- Ga4AsBi3 (space group I-42m): hybrid DFT (HSE06) N(E) within ~0.4 eV of E_F 0.039 states/eV per atom
- tetragonal Rh1 Sn2 (space group I4/mcm): optB88-vdW N(E) within ~0.4 eV of E_F 0.397 states/eV per atom
- WVSe3Te (space group P3m1): HSE06+D3(BJ) N(E) within ~0.4 eV of E_F 0.106 states/eV per atom, spin polarization near the Fermi level -28.16 %, highest spin moment of any atom 1.238 Bohr magnetons
- monoclinic Al2 As1 In2 N3 (space group Pm): HSE12s N(E) within ~0.4 eV of E_F 0.086 states/eV per atom
- trigonal N6 Ti2 V1 Zr3 (space group P3̄m1): N12 N(E) within ~0.4 eV of E_F 0.500 states/eV per atom
- theta-TaN (space group P-6m2): r2SCAN+rVV10 N(E) within ~0.4 eV of E_F 0.039 states/eV per atom
- orthorhombic ordered AuTe₀.₅Se₀.₅ (space group Cmc2₁): vdW-DF3-opt1 N(E) within ~0.4 eV of E_F 0.325 states/eV per atom
- orthorhombic Fe1 Mn4 Ni3 (space group Fmm2): DFT (PBEsol) (remark: doubtful) N(E) within ~0.4 eV of E_F 1.360 states/eV per atom, spin polarization near the Fermi level 0.01 %, VRH shear modulus G 127.7 GPa, E_Hill 303.9 GPa, maximum zone-centre phonon frequency ω_max of the modelled cell 333.1 cm^-1, highest spin moment of any atom 0.792 Bohr magnetons
- tetragonal Nb2 Ta1 (space group P4/mmm): DFT (PBEsol) N(E) within ~0.4 eV of E_F 1.371 states/eV per atom, maximum zone-centre phonon frequency ω_max of the modelled cell 211.0 cm^-1
- tetragonal Au1 Cu1 Hg2 (space group P4/mmm): DFT (PBEsol) N(E) within ~0.4 eV of E_F 0.286 states/eV per atom, maximum zone-centre phonon frequency ω_max of the modelled cell 160.3 cm^-1
- tetragonal As6 Ge1 Hf4 Pb1 (space group I4̄2m): DFT (r2SCAN) N(E) within ~0.4 eV of E_F 0.380 states/eV per atom
- MnCoNi10 (space group C2/m): r2SCAN+rVV10 N(E) within ~0.4 eV of E_F 0.893 states/eV per atom, spin polarization near the Fermi level -67.98 %, highest spin moment of any atom 3.569 Bohr magnetons